First-principles data

According to r²SCAN+SOC, a (110) thin film of intermetallic WMo$_{2}$ (about 9 Å thick) has a theoretical band gap of 0.00 eV.

According to r²SCANh, a neutral Mo-on-Ti antisite in TiMoSeTe3 (P3m1) (24-atom cell) (remark: doubtful: the moment doesn't fit the electron count, so bands are partly filled on this k-mesh) has a theoretical gap between filled and empty levels of 0.000 eV, a net spin moment of the cell of 2.5 μB and a largest spin moment on one atom of 1.566 μB.

According to PET-OMAD-S (machine-learned potential), the (110) surface plane of triclinic Sb$_{4}$Se$_{3}$Te$_{3}$ (#2) (7.0 Å film) has a surface energy of 0.22 J/m².

In the lab, Rh2O3 (R-3c) shows an optical gap of 1.22 eV (Rh2O3-I, corundum, indirect, weak transition near 830 nm, reflectance). According to LDA, rhombohedral rhodium(III) oxide (#167) has a theoretical band gap of 0.58 eV.

At the PBEsol level, the Zr$_{\mathrm{Hf}}$ defect (site 1 of 3) in rhombohedral Hf$_{3}$TiC$_{2}$N$_{2}$ (#160) (8.33% Zr) shows a density of states within about 0.4 eV of the Fermi level of 0.264 states/eV per atom.

At the PBE level, a sheet of BC8 (middle pair) shows a work function of 5.38 eV.

According to PBE, the (0001) surface of LiAg2 (P-3m1) (20.6 Å film) has a surface energy of 0.56 J/m².

According to r2SCAN, Zn substituting for Cu (site 1 of 2) in Cu4InGa3O8 (P2/m) (1 in 8) has a substitution energy of 0.42 eV.

According to LDA, rhombohedral LiGaAsI (#160) has a theoretical smallest direct gap of 0.557 eV.

At the PBEsol level, the Sn$_{\mathrm{Al}}$ defect in cubic lanthanum aluminum carbide (La$_{3}$AlC) (#221) (1 in 8) shows a substitution energy of -1.69 eV.

At the vdW-DF-cx level, the V$_{\mathrm{O}}$ (q = 0) defect (next to 1 Cd, 1 Sn and 2 Zn) in orthorhombic cadmium zinc tin oxide (CdZn$_{3}$Sn$_{2}$O$_{8}$) (#44) (28-atom cell, from the pure elements) (remark: doubtful: it includes the strain energy of another functional's geometry) shows a formation energy of 3.18 eV.

At the r²SCAN+rVV10 level, the (111) surface plane of cubic intermetallic Pt$_{3}$Hg (#221) (6.9 Å film) (remark: doubtful: it includes the strain energy of another functional's geometry) shows a surface energy of 1.48 J/m².

At the r2SCAN level, the (11-20) surface plane of rhombohedral intermetallic WMo$_{6}$ (#148) (11.7 Å film) shows a work function of 4.22 eV.

According to PET-OMat-S+D3(BJ) (machine-learned potential), triclinic As$_{2}$Sb$_{2}$SeS$_{2}$Te$_{3}$ (#2) has a bulk modulus of 32 GPa.

According to HSEsol, P substituting for O in CdO (Fm-3m) (1 in 16) (remark: doubtful) has a net spin moment of the cell of 0.249 μB and a largest spin moment on one atom of 0.045 μB.

At the PBEsol level, the Ga$_{\mathrm{Sn}}$ defect (site 1 of 2) in rhombohedral magnesium cadmium tin oxide (MgCdSn$_{2}$O$_{6}$) (#146) (1 in 8) shows a lattice constant a of 5.368 Å, a lattice constant c of 14.38 Å, a mean distance from the doped site to its 6 nearest neighbours of 2.031 Å and a change in volume per atom of -1.393 %.